Relaxed structures from a DFT study of these cases:
- C on Ga's site with added H near the interface of Al2O3 on GaN(0001)
- C on Ga's site near the interface of Al2O3 on GaN(0001)

They can include metastable forms and reference structures, such as a clean host or a free molecule. Learned potentials proposed many of the starting structures, and made any amorphous part.

A periodic cell (Al52CGa74H4N75O79, charge -2, net moment 1 μB), relaxed in HSE06:
285
Lattice="11.4785 0 0 -0.4415 11.47 0 -0.3313 -0.3754 23.6772" pbc="T T T"
N 7.86 5.494 0.034
N 0.792 10.09 0.028
N 8.74 2.453 0.101
N 2.526 4.003 0.085
N 10.954 4.785 0.102
N 4.75 6.263 0.15
N 6.963 8.553 0.141
N 6.536 0.174 0.22
N 0.336 1.689 0.176
N 1.685 7.063 0.24
N 3.909 9.365 0.178
N 10.046 7.831 0.278
N 9.15 10.886 0.267
Ga 5.156 1.483 0.672
Ga 2.156 2.192 0.697
Ga 7.355 3.735 0.666
Ga 4.311 4.473 0.746
Ga 2.545 10.625 0.731
Ga 8.298 0.73 0.838
Ga 10.474 3.012 0.752
Ga 1.22 5.245 0.788
Ga 9.579 6.002 0.785
Ga 6.553 6.75 0.76
Ga 3.484 7.573 0.802
Ga 0.342 8.359 0.819
Ga 5.67 9.83 0.815
Ga 10.961 11.34 0.779
Ga 8.685 9.081 0.868
N 5.181 1.456 2.655
N 2.108 2.213 2.659
N 10.495 2.981 2.699
N 7.388 3.738 2.661
N 4.303 4.502 2.703
N 1.223 5.274 2.727
N 9.604 6.022 2.729
N 6.523 6.797 2.714
N 3.435 7.572 2.736
N 0.35 8.342 2.748
N 5.647 9.868 2.745
N 2.54 10.635 2.689
N 10.947 11.389 2.715
N 8.281 0.703 2.759
N 8.715 9.101 2.784
Ga 3.427 0.95 3.335
Ga 0.348 1.711 3.345
Ga 5.634 3.229 3.333
Ga 7.832 5.51 3.349
Ga 6.503 0.198 3.362
Ga 8.721 2.495 3.36
Ga 2.545 3.987 3.353
Ga 10.934 4.758 3.369
Ga 4.758 6.285 3.353
Ga 1.669 7.056 3.38
Ga 10.05 7.812 3.367
Ga 6.951 8.579 3.395
Ga 3.867 9.369 3.356
Ga 0.791 10.129 3.38
Ga 9.173 10.895 3.38
N 6.507 0.203 5.303
N 3.418 0.964 5.283
N 0.342 1.718 5.29
N 8.727 2.488 5.308
N 5.63 3.248 5.287
N 2.536 4.001 5.303
N 10.929 4.761 5.307
N 7.831 5.534 5.291
N 4.75 6.309 5.3
N 1.655 7.062 5.319
N 10.044 7.823 5.3
N 6.954 8.603 5.327
N 3.865 9.377 5.295
N 0.779 10.138 5.307
N 9.173 10.901 5.313
Ga 4.302 4.525 5.936
Ga 9.599 6.04 5.946
Ga 3.427 7.594 5.936
Ga 0.32 8.356 5.948
Ga 11.378 -0.058 5.972
Ga 8.281 0.697 5.956
Ga 5.176 1.47 5.952
Ga 2.094 2.22 5.975
Ga 10.498 2.978 5.97
Ga 7.397 3.758 5.95
Ga 1.208 5.271 5.962
Ga 6.521 6.815 5.956
Ga 8.736 9.112 5.96
Ga 5.629 9.889 5.957
Ga 2.543 10.653 5.955
N -0.099 -0.05 7.896
N 8.281 0.693 7.898
N 5.165 1.488 7.89
N 2.085 2.233 7.927
N 10.501 2.965 7.915
N 7.396 3.766 7.888
N 4.292 4.556 7.879
N 1.189 5.277 7.913
N 9.59 6.028 7.867
N 6.523 6.841 7.894
N 3.415 7.617 7.88
N 0.306 8.373 7.866
N 8.748 9.124 7.883
N 5.631 9.912 7.892
N 2.552 10.668 7.875
Ga 1.619 7.112 8.449
Ga 8.721 2.475 8.53
Ga 5.618 3.273 8.511
Ga 2.542 4.017 8.549
Ga 4.746 6.351 8.512
Ga 6.984 8.648 8.524
Ga 3.858 9.411 8.537
Ga 6.503 0.237 8.551
Ga 3.407 0.959 8.597
Ga 0.336 1.686 8.637
Ga 10.872 4.764 8.557
Ga 7.838 5.557 8.562
Ga 10.048 7.806 8.597
Ga 0.789 10.139 8.602
Ga 9.195 10.897 8.564
N 5.602 3.32 10.43
N 4.759 6.399 10.441
N 9.92 7.699 10.443
N 6.982 8.711 10.447
N 0.877 10.275 10.435
N 6.496 0.315 10.499
N 3.428 1.012 10.541
N 8.696 2.463 10.461
N 2.567 4.02 10.515
N 10.767 4.695 10.519
N 7.773 5.525 10.51
C 1.448 6.957 10.46
N 3.913 9.496 10.472
N 9.222 10.904 10.51
N 0.324 1.701 10.624
Ga 1.066 5.095 11.039
Ga 10.419 2.914 11.144
Ga 7.369 3.74 11.055
Ga 4.347 4.62 11.088
Ga 6.554 6.908 11.074
Ga 8.848 9.086 11.053
Ga 5.689 9.996 11.058
Ga 8.298 0.681 11.152
Ga 5.145 1.586 11.174
Ga 2.106 2.236 11.214
Ga 9.52 6.066 11.239
Ga 3.702 7.793 11.237
Ga 2.508 10.672 11.191
Ga -0.459 11.249 11.239
N 1.791 7.604 11.437
H 8.333 0.676 12.696
O 4.822 2.006 12.944
O 7.319 3.397 12.89
O 4.772 4.807 12.927
O 1.007 5.061 12.868
O 6.685 7.389 12.852
O 9.111 8.989 12.915
O 5.42 9.974 12.886
O 4.05 7.528 12.989
O 1.834 2.538 13.073
O 10.361 3.007 13.085
O 9.056 6.093 13.133
O -0.174 10.794 13.094
O 2.629 10.925 13.102
Al 8.247 7.665 13.678
Al 5.621 3.346 13.751
Al 0.452 3.617 13.83
O 0.187 7.932 13.848
Al 8.714 2.884 13.889
Al 5.425 8.364 13.857
Al 10.621 9.314 13.911
Al 4.222 10.814 13.912
Al 4.071 6.071 13.988
Al 0.826 6.399 14.023
Al 1.642 -0.167 14.317
Al 2.829 2.537 14.561
O 8.648 1.31 14.761
O 2.458 6.154 14.796
O -0.332 5.184 14.865
Al 9.294 5.684 14.923
O 6.997 8.603 14.897
O 5.497 0.445 14.996
O 4.136 3.687 15.032
O 4.31 9.386 14.986
O 0.368 0.962 15.061
O 5.141 6.827 15.129
O 6.632 2.944 15.247
O 8.954 3.965 15.222
O 9.403 7.502 15.182
O 9.526 10.218 15.209
Al 10.159 0.494 15.345
O 3.002 0.919 15.267
O 1.344 3.244 15.426
O 0.979 10.017 15.463
Al 7.004 1.131 15.569
O 7.495 5.854 15.797
Al 8.038 9.597 15.943
Al 6.542 7.301 16.176
Al 7.457 4.15 16.355
Al 4.466 0.837 16.477
Al 2.414 6.434 16.545
O 7.285 11.055 16.522
Al 0.63 1.945 16.623
Al -0.173 4.957 16.632
Al 4.054 9.117 16.656
Al 4.378 3.961 16.769
O 10.357 1.305 16.89
O 2.568 8.166 16.894
Al 1.04 9.199 16.93
O 9.749 5.763 17.039
O 0.794 6.285 17.035
Al 9.608 7.546 17.02
O 6.143 1.373 17.19
O 7.985 8.296 17.167
O 3.844 2.371 17.314
O 5.328 8.044 17.382
O 10.832 8.805 17.422
O 3.945 10.729 17.446
O -0.109 3.456 17.548
O 5.94 4.445 17.457
O 3.29 5.211 17.476
O 8.517 3.742 17.821
Al 7.166 0.314 18.042
Al 9.613 2.401 18.026
O 1.515 1.384 18.132
O 1.595 9.853 18.552
Al 9.074 5.293 18.716
O 8.501 1.133 18.751
Al 3.294 2.31 18.978
O 9.717 7.202 19.042
Al 5.068 7.66 19.082
Al 10.284 9.237 19.094
Al 1.527 -0.027 19.228
O 5.908 10.748 19.219
Al 5.895 4.614 19.259
Al 4.078 10.635 19.332
O -0.624 10.968 19.299
Al 0.302 3.412 19.412
O 2.118 3.659 19.356
Al 2.932 5.298 19.383
O 8.701 10.077 19.377
O 10.566 2.132 19.545
O 10.704 4.906 19.526
O 4.656 6 19.487
O 1.692 6.625 19.522
O 3.754 8.794 19.464
O 3.397 0.599 19.614
Al 9.859 0.441 19.671
O 4.787 3.261 19.717
O 7.55 5.18 19.731
Al 1.949 8.426 19.677
Al -0.177 6.636 19.814
Al 7.118 9.649 19.843
O 6.501 8.062 19.952
O 0.122 8.481 20.098
O 1.569 -0.273 21.149
O 0.542 3.577 21.333
O 3.048 5.104 21.315
O 3.98 10.622 21.323
O 9.307 0.603 21.406
O 6.726 2.08 21.356
O 5.816 4.758 21.533
O 2.038 8.657 21.49
O 3.397 2.267 21.572
Al 5.231 2.927 21.572
O 8.962 3.837 21.591
O 10.8 6.31 21.568
O 7.234 9.742 21.619
Al 3.164 0.446 21.673
Al 7.612 5.117 21.66
O 8.027 6.908 21.734
O 10.028 9.252 21.748
O 4.831 7.638 21.754
Al 0.47 9.588 21.756
Al 8.346 2.115 21.889
Al 2.237 3.622 21.878
Al 10.612 4.508 21.883
Al 6.634 8.056 21.885
Al 4.483 5.887 21.958
Al 3.671 9.004 21.998
Al 9.638 7.515 22.128
Al 8.755 10.456 22.127
H -0.011 1.299 22.834
H 6.235 -0.228 22.879
H 1.346 6.714 22.9
N 3.092 0.509 23.65
N 5.256 2.865 23.65

A periodic cell (Al52CGa74H4N75O79, charge -3), relaxed in HSE06:
285
Lattice="11.4785 0 0 -0.4415 11.47 0 -0.3313 -0.3754 23.6772" pbc="T T T"
N 7.851 5.489 0.036
N 0.784 10.086 0.026
N 8.733 2.45 0.102
N 2.52 4.003 0.084
N 10.947 4.782 0.086
N 6.956 8.549 0.144
N 6.529 0.171 0.221
N 0.329 1.686 0.176
N 4.741 6.259 0.151
N 1.679 7.062 0.241
N 3.903 9.362 0.179
N 10.036 7.827 0.281
N 9.141 10.882 0.267
Ga 5.147 1.48 0.671
Ga 2.151 2.191 0.695
Ga 10.469 3.014 0.747
Ga 7.346 3.73 0.666
Ga 4.303 4.471 0.749
Ga 2.537 10.622 0.73
Ga 8.292 0.727 0.838
Ga 1.209 5.242 0.783
Ga 9.574 5.996 0.781
Ga 6.545 6.745 0.76
Ga 3.477 7.57 0.803
Ga 0.334 8.355 0.819
Ga 5.664 9.827 0.816
Ga 10.954 11.336 0.777
Ga 8.678 9.077 0.871
N 5.175 1.453 2.654
N 2.103 2.213 2.658
N 10.491 2.981 2.697
N 7.382 3.734 2.661
N 4.296 4.5 2.705
N 1.217 5.272 2.723
N 9.602 6.018 2.729
N 6.518 6.794 2.714
N 3.43 7.57 2.736
N 0.346 8.339 2.747
N 5.643 9.865 2.746
N 2.533 10.632 2.689
N 10.943 11.384 2.714
N 8.277 0.7 2.759
N 8.712 9.097 2.787
Ga 3.421 0.948 3.336
Ga 0.343 1.708 3.344
Ga 5.627 3.227 3.335
Ga 7.829 5.507 3.349
Ga 6.498 0.195 3.363
Ga 8.717 2.493 3.358
Ga 2.536 3.989 3.36
Ga 10.933 4.757 3.376
Ga 4.753 6.283 3.358
Ga 1.664 7.052 3.385
Ga 10.049 7.808 3.374
Ga 6.947 8.575 3.397
Ga 3.861 9.366 3.358
Ga 0.786 10.123 3.386
Ga 9.169 10.891 3.382
N 6.504 0.202 5.301
N 3.412 0.964 5.281
N 0.339 1.713 5.287
N 8.724 2.486 5.303
N 5.625 3.247 5.288
N 2.527 4.005 5.309
N 10.933 4.76 5.314
N 7.829 5.531 5.289
N 4.747 6.308 5.3
N 1.655 7.06 5.318
N 10.049 7.819 5.306
N 6.954 8.6 5.326
N 3.862 9.377 5.294
N 0.776 10.129 5.313
N 9.171 10.897 5.313
Ga 4.296 4.526 5.942
Ga 3.42 7.593 5.95
Ga 11.378 -0.063 5.977
Ga 8.28 0.695 5.955
Ga 5.17 1.468 5.953
Ga 2.089 2.223 5.978
Ga 10.497 2.974 5.969
Ga 7.394 3.755 5.952
Ga 1.208 5.285 5.999
Ga 9.597 6.036 5.951
Ga 6.517 6.812 5.958
Ga 0.33 8.343 5.978
Ga 8.738 9.106 5.964
Ga 5.628 9.886 5.955
Ga 2.539 10.652 5.959
N -0.098 -0.055 7.899
N 8.281 0.688 7.893
N 5.158 1.486 7.887
N 2.079 2.235 7.926
N 10.497 2.955 7.908
N 7.393 3.76 7.887
N 4.287 4.558 7.881
N 1.189 5.298 7.946
N 9.583 6.023 7.867
N 6.525 6.838 7.891
N 3.426 7.625 7.877
N 0.324 8.357 7.892
N 8.753 9.117 7.885
N 5.638 9.912 7.886
N 2.549 10.671 7.876
Ga 6.501 0.236 8.546
Ga 8.719 2.468 8.534
Ga 5.61 3.273 8.509
Ga 4.744 6.358 8.519
Ga 6.986 8.643 8.525
Ga 3.863 9.414 8.53
Ga 3.397 0.962 8.603
Ga 0.333 1.685 8.642
Ga 2.533 4.022 8.564
Ga 10.866 4.755 8.556
Ga 7.834 5.553 8.568
Ga 1.654 7.14 8.605
Ga 10.059 7.796 8.604
Ga 0.788 10.128 8.611
Ga 9.195 10.89 8.566
N 5.586 3.315 10.422
N 4.758 6.408 10.443
N 9.913 7.679 10.447
N 6.982 8.709 10.446
N 0.87 10.246 10.447
N 6.488 0.311 10.486
N 3.41 1.009 10.545
N 8.674 2.436 10.46
N 2.554 4.002 10.521
N 10.7 4.636 10.497
N 7.755 5.514 10.512
N 3.912 9.511 10.458
N 9.221 10.893 10.509
N 0.32 1.69 10.626
C 1.474 6.86 10.583
Ga 0.993 5.051 11.013
Ga 5.686 9.995 11.049
Ga 7.354 3.725 11.052
Ga 4.331 4.627 11.076
Ga 6.548 6.907 11.088
Ga 8.851 9.074 11.057
Ga 8.286 0.662 11.154
Ga 5.135 1.579 11.162
Ga 2.095 2.243 11.243
Ga 10.396 2.879 11.164
Ga 9.514 6.036 11.229
Ga 3.684 7.82 11.234
Ga 2.502 10.668 11.192
Ga -0.457 11.252 11.235
N 1.902 7.414 11.666
H 8.329 0.64 12.697
O 4.827 1.968 12.938
O 7.303 3.347 12.878
O 4.835 4.802 12.906
O 0.93 5.122 12.855
O 6.743 7.41 12.858
O 9.14 8.999 12.919
O 5.454 10.017 12.881
O 4.174 7.554 12.968
O 1.817 2.596 13.091
O 10.35 3.002 13.085
O 9.071 6.079 13.109
O -0.166 10.845 13.097
O 2.634 10.92 13.101
Al 1.282 6.79 13.411
Al 5.615 3.316 13.745
Al 8.301 7.658 13.684
Al 8.712 2.878 13.871
Al 0.42 3.741 13.889
O 0.219 8.005 13.86
Al 5.49 8.411 13.857
Al 10.642 9.363 13.903
Al 4.238 10.847 13.899
Al 4.197 6.092 13.958
Al 1.657 -0.139 14.33
Al 2.801 2.562 14.575
O 2.541 6.247 14.646
O 8.645 1.32 14.77
O 11.06 4.98 14.929
Al 9.382 5.637 14.863
O 7.039 8.637 14.906
O 5.51 0.448 15.012
O 4.123 3.708 15.005
O 4.336 9.409 14.969
O 0.381 0.98 15.085
O 5.2 6.863 15.133
O 3.017 0.929 15.248
O 8.817 3.989 15.181
O 9.426 7.452 15.168
O 9.547 10.242 15.212
Al 10.17 0.523 15.349
O 6.57 2.94 15.272
O 1.38 3.253 15.479
O 0.991 10.05 15.479
Al 7.002 1.154 15.589
O 7.494 5.892 15.939
Al 8.059 9.64 15.952
Al 6.571 7.346 16.201
Al 7.423 4.172 16.363
Al 2.394 6.44 16.408
Al 4.467 0.843 16.475
O 7.299 11.084 16.539
Al 0.635 1.973 16.638
Al -0.15 4.959 16.64
Al 4.057 9.124 16.632
Al 4.361 3.967 16.743
O 2.578 8.163 16.84
O 10.356 1.329 16.898
Al 1.044 9.176 16.914
O 0.822 6.284 17.022
Al 9.616 7.53 16.981
O 9.785 5.768 17.108
O 6.131 1.372 17.215
O 8.03 8.345 17.171
O 3.831 2.377 17.3
O 3.277 5.241 17.408
O 5.343 8.087 17.387
O 10.841 8.777 17.419
O 3.937 10.73 17.44
O 5.91 4.416 17.47
O -0.11 3.467 17.591
O 8.509 3.741 17.824
Al 9.612 2.41 18.044
Al 7.163 0.323 18.06
O 1.52 1.391 18.15
O 1.598 9.84 18.542
Al 9.061 5.29 18.722
O 8.5 1.138 18.77
Al 3.275 2.304 18.962
O 9.709 7.231 19.104
Al 5.059 7.658 19.071
Al 10.263 9.205 19.088
Al 1.517 -0.043 19.219
O 5.901 10.744 19.223
O 2.117 3.675 19.338
Al 5.875 4.601 19.253
Al 2.908 5.318 19.326
Al 4.07 10.63 19.32
O -0.632 10.952 19.278
Al 0.299 3.412 19.424
O 8.694 10.078 19.399
O 4.637 5.996 19.461
O 1.669 6.631 19.526
O 3.747 8.788 19.467
O 3.395 0.594 19.616
O 10.568 2.124 19.564
O 10.675 4.899 19.595
Al 9.86 0.432 19.675
O 4.781 3.242 19.723
O 7.531 5.175 19.735
Al 1.94 8.426 19.68
Al -0.19 6.645 19.839
Al 7.108 9.641 19.844
O 6.489 8.053 19.953
O 0.123 8.498 20.115
O 1.56 -0.281 21.142
O 0.546 3.567 21.336
O 3.035 5.11 21.306
O 3.974 10.618 21.325
O 9.302 0.599 21.413
O 6.717 2.072 21.366
O 5.8 4.755 21.535
O 2.037 8.652 21.496
O 3.386 2.264 21.577
Al 5.219 2.92 21.565
O 8.947 3.833 21.594
O 10.813 6.324 21.596
O 7.22 9.734 21.623
Al 3.156 0.442 21.663
Al 7.597 5.11 21.657
O 8.017 6.9 21.739
Al 0.461 9.579 21.75
Al 10.605 4.512 21.849
O 4.824 7.63 21.757
O 10.016 9.249 21.76
Al 8.34 2.11 21.89
Al 2.238 3.628 21.876
Al 6.624 8.047 21.885
Al 4.465 5.881 21.958
Al 3.667 9.001 21.998
Al 9.627 7.514 22.129
Al 8.743 10.45 22.125
H -0.016 1.296 22.834
H 6.227 -0.231 22.88
H 1.337 6.714 22.901
N 3.084 0.505 23.648
N 5.247 2.861 23.653

A periodic cell (Al52CGa74H4N75O79, charge -4, net moment 1 μB), relaxed in HSE06:
285
Lattice="11.4785 0 0 -0.4415 11.47 0 -0.3313 -0.3754 23.6772" pbc="T T T"
N 7.853 5.491 0.026
N 0.785 10.086 0.02
N 8.734 2.451 0.097
N 2.521 4.004 0.08
N 10.949 4.785 0.09
N 4.742 6.261 0.147
N 6.957 8.55 0.139
N 6.531 0.173 0.218
N 0.33 1.689 0.173
N 1.68 7.062 0.239
N 3.905 9.365 0.178
N 10.038 7.83 0.281
N 9.142 10.884 0.268
Ga 5.148 1.483 0.668
Ga 2.151 2.191 0.697
Ga 7.346 3.733 0.665
Ga 4.304 4.471 0.749
Ga 2.537 10.625 0.732
Ga 8.292 0.73 0.841
Ga 10.469 3.014 0.751
Ga 1.212 5.244 0.789
Ga 9.573 5.998 0.785
Ga 6.546 6.747 0.761
Ga 3.477 7.572 0.806
Ga 0.336 8.358 0.821
Ga 5.666 9.829 0.818
Ga 10.957 11.339 0.78
Ga 8.678 9.079 0.875
N 5.175 1.456 2.652
N 2.103 2.215 2.661
N 10.49 2.983 2.7
N 7.381 3.738 2.66
N 4.296 4.503 2.706
N 1.216 5.275 2.727
N 9.601 6.021 2.733
N 6.518 6.796 2.715
N 3.43 7.573 2.74
N 5.643 9.867 2.749
N 2.533 10.635 2.691
N 10.942 11.386 2.718
N 8.276 0.702 2.762
N 0.345 8.341 2.75
N 8.712 9.099 2.791
Ga 3.421 0.951 3.337
Ga 0.343 1.71 3.348
Ga 5.627 3.229 3.337
Ga 6.497 0.199 3.365
Ga 8.715 2.496 3.362
Ga 2.536 3.991 3.363
Ga 10.932 4.759 3.38
Ga 7.828 5.508 3.353
Ga 4.753 6.285 3.36
Ga 1.664 7.055 3.389
Ga 10.049 7.811 3.379
Ga 6.947 8.576 3.4
Ga 3.861 9.369 3.362
Ga 0.786 10.125 3.389
Ga 9.169 10.894 3.386
N 6.505 0.203 5.308
N 3.413 0.964 5.287
N 0.339 1.714 5.295
N 8.724 2.486 5.311
N 5.625 3.248 5.294
N 2.527 4.007 5.317
N 10.933 4.761 5.322
N 7.829 5.532 5.296
N 4.747 6.309 5.307
N 1.655 7.061 5.326
N 10.05 7.82 5.314
N 6.955 8.6 5.333
N 3.862 9.377 5.302
N 0.776 10.129 5.32
N 9.172 10.897 5.321
Ga 4.296 4.527 5.945
Ga 11.378 -0.062 5.98
Ga 8.28 0.695 5.959
Ga 5.171 1.469 5.955
Ga 2.09 2.224 5.981
Ga 10.497 2.975 5.972
Ga 7.393 3.756 5.955
Ga 1.208 5.287 6.003
Ga 9.597 6.037 5.955
Ga 6.517 6.813 5.962
Ga 3.42 7.593 5.953
Ga 0.33 8.344 5.983
Ga 8.738 9.106 5.969
Ga 5.628 9.887 5.959
Ga 2.539 10.653 5.962
N -0.099 -0.055 7.907
N 8.28 0.688 7.902
N 5.158 1.486 7.895
N 2.078 2.236 7.934
N 10.496 2.956 7.916
N 7.392 3.761 7.895
N 4.286 4.56 7.889
N 9.582 6.024 7.876
N 6.524 6.84 7.9
N 3.425 7.626 7.885
N 0.322 8.358 7.9
N 8.753 9.117 7.894
N 5.638 9.913 7.894
N 2.547 10.672 7.883
N 1.187 5.301 7.956
Ga 6.501 0.237 8.549
Ga 8.718 2.469 8.536
Ga 5.609 3.273 8.511
Ga 4.744 6.359 8.521
Ga 6.985 8.644 8.528
Ga 3.862 9.414 8.532
Ga 3.397 0.963 8.604
Ga 0.333 1.686 8.644
Ga 2.532 4.023 8.566
Ga 10.865 4.756 8.56
Ga 7.833 5.553 8.572
Ga 1.654 7.142 8.609
Ga 10.059 7.795 8.61
Ga 0.787 10.129 8.615
Ga 9.194 10.891 8.57
N 5.585 3.315 10.428
N 4.757 6.408 10.448
N 6.486 0.311 10.494
N 8.674 2.436 10.466
N 2.553 4.003 10.527
N 10.698 4.636 10.506
N 7.754 5.514 10.519
N 9.914 7.677 10.456
N 6.981 8.708 10.452
N 3.91 9.511 10.464
N 0.869 10.244 10.454
N 9.22 10.892 10.516
N 3.409 1.008 10.551
N 0.319 1.688 10.632
C 1.474 6.862 10.588
Ga 0.993 5.053 11.014
Ga 7.354 3.724 11.054
Ga 4.33 4.627 11.077
Ga 6.547 6.906 11.09
Ga 8.85 9.073 11.059
Ga 5.685 9.994 11.051
Ga 8.285 0.661 11.157
Ga 5.133 1.579 11.166
Ga 2.094 2.243 11.244
Ga 10.396 2.879 11.164
Ga 9.512 6.035 11.238
Ga 3.682 7.819 11.236
Ga 2.501 10.668 11.192
Ga -0.458 11.252 11.236
N 1.898 7.417 11.673
H 8.328 0.642 12.7
O 4.822 1.972 12.943
O 7.302 3.347 12.883
O 4.836 4.803 12.908
O 0.93 5.124 12.858
O 6.74 7.407 12.862
O 9.136 8.996 12.922
O 5.453 10.014 12.886
O 4.17 7.551 12.972
O 1.815 2.598 13.093
O 10.35 2.998 13.088
O 9.067 6.075 13.122
O -0.169 10.841 13.102
O 2.633 10.92 13.105
Al 1.28 6.791 13.414
Al 5.615 3.318 13.746
Al 8.3 7.652 13.688
Al 8.713 2.875 13.869
Al 0.416 3.743 13.889
O 0.222 8.009 13.869
Al 5.488 8.407 13.858
Al 10.635 9.359 13.904
Al 4.236 10.841 13.902
Al 4.193 6.089 13.962
Al 1.656 -0.135 14.328
Al 2.8 2.568 14.575
O 2.537 6.247 14.649
O 8.64 1.316 14.768
O 11.052 4.98 14.925
Al 9.366 5.637 14.887
O 7.036 8.635 14.906
O 5.506 0.445 15.012
O 4.12 3.716 15.006
O 4.333 9.403 14.971
O 0.378 0.984 15.078
O 5.198 6.858 15.136
O 3.015 0.937 15.25
O 8.817 3.976 15.187
O 9.426 7.461 15.173
O 9.546 10.241 15.211
Al 10.168 0.522 15.344
O 6.562 2.936 15.273
O 1.378 3.258 15.478
O 1.001 10.061 15.484
Al 6.999 1.15 15.588
O 7.495 5.885 15.911
Al 8.061 9.631 15.953
Al 6.573 7.341 16.199
Al 7.42 4.165 16.361
Al 2.387 6.439 16.411
Al 4.465 0.845 16.476
O 7.297 11.077 16.536
Al 0.635 1.969 16.634
Al -0.152 4.953 16.634
Al 4.056 9.122 16.635
Al 4.362 3.972 16.745
O 2.573 8.162 16.838
O 10.355 1.323 16.893
Al 1.046 9.183 16.914
O 0.813 6.281 17.02
Al 9.622 7.53 16.993
O 9.774 5.76 17.084
O 6.133 1.367 17.213
O 8.024 8.333 17.169
O 3.836 2.38 17.301
O 3.275 5.243 17.403
O 5.344 8.083 17.383
O 10.841 8.789 17.411
O 3.938 10.73 17.436
O 5.913 4.423 17.469
O -0.116 3.46 17.581
O 8.507 3.736 17.82
Al 9.615 2.41 18.037
Al 7.167 0.319 18.057
O 1.519 1.385 18.137
O 1.598 9.842 18.539
Al 9.063 5.286 18.711
O 8.503 1.138 18.762
Al 3.284 2.31 18.968
O 9.716 7.231 19.068
Al 5.061 7.66 19.069
Al 10.269 9.214 19.083
Al 1.521 -0.039 19.216
O 5.904 10.742 19.219
O 2.116 3.677 19.322
Al 5.879 4.608 19.26
Al 2.911 5.319 19.327
Al 4.071 10.63 19.321
O -0.63 10.957 19.274
Al 0.298 3.418 19.419
O 4.638 5.998 19.449
O 3.746 8.789 19.449
O 8.694 10.079 19.375
O 1.673 6.633 19.518
O 3.398 0.596 19.604
O 10.57 2.126 19.557
O 10.682 4.907 19.56
Al 9.861 0.434 19.672
O 4.782 3.246 19.716
O 7.538 5.181 19.725
Al 1.943 8.427 19.677
Al -0.189 6.644 19.826
Al 7.114 9.64 19.841
O 6.493 8.054 19.946
O 0.123 8.495 20.104
O 1.564 -0.281 21.131
O 6.723 2.082 21.348
O 0.546 3.583 21.324
O 3.041 5.108 21.295
O 3.973 10.616 21.312
O 9.3 0.597 21.404
O 5.804 4.762 21.514
O 2.039 8.655 21.487
O 3.38 2.266 21.559
Al 5.222 2.922 21.565
O 8.954 3.836 21.584
O 10.804 6.322 21.578
O 7.226 9.736 21.616
Al 3.156 0.443 21.664
Al 7.603 5.116 21.656
O 8.021 6.906 21.728
O 4.823 7.633 21.744
O 10.016 9.251 21.747
Al 0.462 9.582 21.751
Al 8.342 2.114 21.888
Al 2.237 3.631 21.878
Al 10.606 4.514 21.867
Al 6.626 8.049 21.885
Al 4.467 5.883 21.959
Al 3.667 9.004 22.002
Al 9.629 7.516 22.132
Al 8.746 10.453 22.13
H -0.017 1.297 22.831
H 6.231 -0.231 22.876
H 1.339 6.714 22.899
N 3.086 0.505 23.639
N 5.248 2.865 23.637
